Simulation summary

r²SCAN predicts that a hexagonal Ru(11-20) slab (P63/mmc, No. 194) (16.2 Å slab model cleaved across an interlayer gap of 1.35 Å, relaxed with (1×1) periodicity, Ru atom nearest the vacuum) (remark: r2SCAN probably overstates the clean faces' magnetism) has an outward displacement from the bulk site of -0.09 Å, a lateral displacement from the bulk site of 0.00 Å, a Bader charge of -0.02 e, a shortest Ru-Ru distance of 2.6 Å and an atomic magnetic moment of 0.98 μB.